Crystal  Case  Method  Remark  Result
bixbyite indium(III) oxide  V<sub>In</sub>–N<sub>O</sub> center, charge +2, C1 symmetry, further mode above the host's phonon bands: the 2nd highest of 4 calculated, largest on an O with 3 In as neighbours  r²SCAN  the defect has a further local mode, which wasn't calculated  harmonic wavenumber ν̃ 673 cm⁻¹
hydrogen-terminated silicon (100)-(2×1) with one hydrogen atom at each end of every dimer  band of the bend of SiH bonded to three Si (10 modes per cell) at the reacting site before the step Si-H* + Ir(acac)3 → Si-Ir(acac)2* + Hacac, 1.2 nm² supercell  rev-vdW-DF2  -  harmonic band position averaged over modes with intensities as weights 595 cm⁻¹
bare Mo(110)  band of the bend of SiH bonded to three Mo (the higher in wavenumber of 2 such; one mode per cell) at the reacting site before the step Cl* + SiH3* → SiH3Cl (earlier: SiH3Cl dissociates at its bond to Cl), 1.1 nm² cell  GGA-PBEsol  such values missed their lab check in r2SCAN+rVV10  band position (harmonic approximation) 626 cm⁻¹
(NH<sub>2</sub> + H)/AlN(10-10) at full coverage (one NH<sub>2</sub> atop each surface Al, one H atop each surface N)  band of the N-C stretch of CH3 bonded to N (mixed with the C-C stretch of CH3 bonded to C; the 3rd highest in wavenumber of 3 such; 2 modes per cell) at the reacting site after the step N-H* + Hf(NEtMe)4 → N-Hf(NEtMe)3* + HNEtMe, 0.9 nm² supercell  GGA-PBEsol  the product may have lower forms  harmonic band position averaged over modes with intensities as weights 987 cm⁻¹